{"compound": "splitting of surface-bound CH3CH(CH3)OH into surface-bound CH3C(CH3)OH and one H adatom on Mo(110) with C6H5C2H5 preadsorbed at an areal density of 1.7 nm⁻²", "system": "1.75 nm² cell, PhEt: ethylbenzene", "method": "harmonic transition-state theory on r²SCAN+rVV10//rev-vdW-DF2", "remark": "the same calculation in rev-vdW-DF2 missed its lab check on clean surfaces' barriers; the search may have missed a lower arrangement of the layer; may be too fast, as any rise to the separated fragments isn't counted", "log10(k_1/s⁻¹), forward step, T = 200 °C": 3.5, "log10(k_1/s⁻¹), forward step, T = 300 °C": 5.1, "log10(k_1/s⁻¹), forward step, T = 400 °C": 6.3}
{"compound": "reaction Ir(MeCp)(cod)* + O* → Ir(MeCp)* + cyclo[CH(O)CH2CH2CHCHCH2CH2CH]* on Ir(111) precovered with 5.0 O per nm²", "system": "1.61 nm² cell, cod: 1,5-cyclooctadiene", "method": "harmonic transition-state theory on r²SCAN+rVV10//rev-vdW-DF2", "remark": "the same calculation in rev-vdW-DF2 missed its lab check on clean surfaces' barriers; DFT didn't follow the whole path; may be too fast, as any rise to the separated fragments isn't counted", "log10 of the forward rate coefficient in s⁻¹ per surface site at 200 °C, for unit coverages of the reactants": -11.0, "log10 of the forward rate coefficient in s⁻¹ per surface site at 300 °C, for unit coverages of the reactants": -6.5, "log10 of the forward rate coefficient in s⁻¹ per surface site at 400 °C, for unit coverages of the reactants": -3.3}
{"compound": "reaction Ni(CH2CHCH2)(Cp)* → Ni(cyclo[CCHCHCHCH])(CH2CHCH2)* + H* on Al/Ni-terminated NiAl(110) precovered with 12.8 Al per nm²", "system": "surface cell area 0.94 nm²", "method": "harmonic transition-state theory on optB88-vdW//rev-vdW-DF2", "remark": "the same calculation in rev-vdW-DF2 missed its lab check on clean surfaces' barriers; the surface itself rearranges; a lower path, on which other bonds change too, may exist", "log10(k_1/s⁻¹), forward step, T = 200 °C": -10.0, "log10(k_1/s⁻¹), forward step, T = 300 °C": -6.1, "log10(k_1/s⁻¹), forward step, T = 400 °C": -3.3, "log10 of the fraction of gas-phase collisions with the surface that lead to reaction at 300 °C": -5.4}
{"compound": "SiH3CH3* → CH3* + SiH3* on Si-terminated NiSi2(111) with 5.2 CH2CHCH2 nm⁻² preadsorbed", "system": "surface cell area 1.15 nm²", "method": "harmonic transition-state theory on r²SCAN+rVV10//rev-vdW-DF2", "remark": "the same calculation in rev-vdW-DF2 missed its lab check on clean surfaces' barriers; the surface itself rearranges; the layer has a lower arrangement that the search missed; the barrier may be too high, as the path starts above the reactants' lowest state; the layer rearranges into a higher form than its reference, and a lower one may exist; the search may have missed a lower arrangement of the layer", "log10(k_1/s⁻¹), forward step, T = 200 °C": -23.7, "log10(k_1/s⁻¹), forward step, T = 300 °C": -17.8, "log10(k_1/s⁻¹), forward step, T = 400 °C": -13.6, "log10 of the site-normalized backward rate constant in s⁻¹ at unit coverages, 300 °C": -16.4}
{"compound": "the reaction SiBrI3* → SiI3* + Br* on Si-terminated hexagonal MoSi2(10-11)", "method": "harmonic transition-state theory on optB88-vdW//rev-vdW-DF2", "remark": "the same calculation in rev-vdW-DF2 missed its lab check on barriers", "log10(k_1/s⁻¹), forward step, T = 200 °C": 5.1, "log10(k_1/s⁻¹), forward step, T = 300 °C": 6.4, "log10(k_1/s⁻¹), forward step, T = 400 °C": 7.3, "log10 of the fraction of gas-phase collisions with the surface that lead to reaction at 300 °C": -4.1}
{"compound": "the reaction CH3CH(CH3)OH* → CH3CH(CH3)O* + H* on Ru(0001) precovered with 5.9 Cl per nm²", "system": "1.02 nm² cell", "method": "harmonic transition-state theory on rev-vdW-DF2", "remark": "this method missed its lab check on clean surfaces' barriers; may be too fast, as any rise to the separated fragments isn't counted", "log10(k_1/s⁻¹), forward step, T = 200 °C": 4.3, "log10(k_1/s⁻¹), forward step, T = 300 °C": 5.8, "log10(k_1/s⁻¹), forward step, T = 400 °C": 6.9}
{"compound": "the reaction CH3CH2CH2CH2* → CH3CH2CH2CH* + H* on Co/Si-terminated CoSi2(110)", "method": "harmonic transition-state theory on optB88-vdW//rev-vdW-DF2", "remark": "the same calculation in rev-vdW-DF2 missed its lab check on barriers; the barrier may be too low, as DFT didn't follow the whole path", "log10(k_1/s⁻¹), forward step, T = 200 °C": 6.2, "log10(k_1/s⁻¹), forward step, T = 300 °C": 7.4, "log10(k_1/s⁻¹), forward step, T = 400 °C": 8.3, "log10 of the site-normalized backward rate constant in s⁻¹ at unit coverages, 300 °C": 7.3}
{"compound": "the reaction H2* → 2 H* on Al-terminated RuAl(100) precovered with 5.6 I per nm²", "system": "1.07 nm² cell", "method": "harmonic transition-state theory on RPBE//rev-vdW-DF2", "remark": "a stray imaginary mode, so a lower structure may lie near", "log10(k_1/s⁻¹), forward step, T = 200 °C": -1.6, "log10(k_1/s⁻¹), forward step, T = 300 °C": 0.3, "log10(k_1/s⁻¹), forward step, T = 400 °C": 1.6}
{"compound": "conversion of adsorbed CH2CHCH and adsorbed oxygen into adsorbed CH2CCH and adsorbed OH on Rh(100)", "method": "harmonic transition-state theory on rev-vdW-DF2", "remark": "this method missed its lab check on barriers", "log10 of the forward rate coefficient in s⁻¹ per surface site at 200 °C, for unit coverages of the reactants": 0.8, "log10 of the forward rate coefficient in s⁻¹ per surface site at 300 °C, for unit coverages of the reactants": 2.9, "log10 of the forward rate coefficient in s⁻¹ per surface site at 400 °C, for unit coverages of the reactants": 4.3, "log10 of the site-normalized backward rate constant in s⁻¹ at unit coverages, 300 °C": 0.1}
{"compound": "the reaction Hf(NH3)Cp2Cl* → Hf(NH3)Cp2* + Cl* on Hf/N-terminated HfN(100)", "method": "harmonic transition-state theory on rev-vdW-DF2", "remark": "this method missed its lab check on barriers", "log10(k_1/s⁻¹), forward step, T = 200 °C": 7.7, "log10(k_1/s⁻¹), forward step, T = 300 °C": 8.6, "log10(k_1/s⁻¹), forward step, T = 400 °C": 9.3, "log10 of the site-normalized backward rate constant in s⁻¹ at unit coverages, 300 °C": 0.1}
{"compound": "reaction Zr(CH3O)(MeCp)2* → Zr(MeCp)2* + CH3O* on Si-terminated ZrSi2(021) (axes c < a < b)", "method": "harmonic transition-state theory on r²SCAN+rVV10//rev-vdW-DF2", "remark": "the same calculation in rev-vdW-DF2 missed its lab check on barriers; the barrier may be far too high, as the top wasn't joined to the reactant; no saddle, as the path falls straight to the products", "log10(k_1/s⁻¹), forward step, T = 200 °C": 2.7, "log10(k_1/s⁻¹), forward step, T = 300 °C": 4.4, "log10(k_1/s⁻¹), forward step, T = 400 °C": 5.6, "log10 of the site-normalized backward rate constant in s⁻¹ at unit coverages, 300 °C": -2.4}
{"compound": "reaction Ti(CH3)Cl3* → TiCl3* + CH3* on Si-terminated C54-TiSi2(111) precovered with 8.8 CH3 per nm²", "system": "surface cell area 1.36 nm²", "method": "harmonic transition-state theory on rev-vdW-DF2", "remark": "this method missed its lab check on clean surfaces' barriers; the surface itself rearranges; an adsorbed state may be short-lived; it may split as it lands; the layer rearranges into a higher form than its reference, and a lower one may exist; may include a further rebuilding of the surface; only an estimate, as no saddle converged; may be too fast, as any rise to the separated fragments isn't counted", "log10(k_1/s⁻¹), forward step, T = 200 °C": -14.0, "log10(k_1/s⁻¹), forward step, T = 300 °C": -9.6, "log10(k_1/s⁻¹), forward step, T = 400 °C": -6.6}
{"compound": "CH3NCH2CH(CH3)O* → CH3CHCH2NCH3* + O*, Al/Cu-terminated θ-CuAl2(101)", "method": "harmonic transition-state theory on optB88-vdW//rev-vdW-DF2", "remark": "the same calculation in rev-vdW-DF2 missed its lab check on barriers", "log10(k_1/s⁻¹), forward step, T = 200 °C": 5.2, "log10(k_1/s⁻¹), forward step, T = 300 °C": 6.7, "log10(k_1/s⁻¹), forward step, T = 400 °C": 7.7}
{"compound": "the reaction Pt(cyclo[CH2CH2CHCHCH2CHCHCH])(CH3)2* → Pt(CH3)2* + cyclo[CH2CH2CHCHCH2CHCHCH]* on Pt(111)", "method": "harmonic transition-state theory on RPBE//rev-vdW-DF2", "remark": "an adsorbate's ring lies on the surface, and has nearly left its metal", "log10(k_1/s⁻¹), forward step, T = 200 °C": 8.4, "log10(k_1/s⁻¹), forward step, T = 300 °C": 9.4, "log10(k_1/s⁻¹), forward step, T = 400 °C": 10.1}
{"compound": "Al(C2H5)F* → AlF* + C2H5* step on Al-terminated D0₂₃ ZrAl3(110)", "method": "harmonic transition-state theory on optB88-vdW//rev-vdW-DF2", "remark": "the same calculation in rev-vdW-DF2 missed its lab check on barriers", "log10(k_1/s⁻¹), forward step, T = 200 °C": 7.4, "log10(k_1/s⁻¹), forward step, T = 300 °C": 8.4, "log10(k_1/s⁻¹), forward step, T = 400 °C": 9.0, "log10 of the site-normalized backward rate constant in s⁻¹ at unit coverages, 300 °C": 12.4}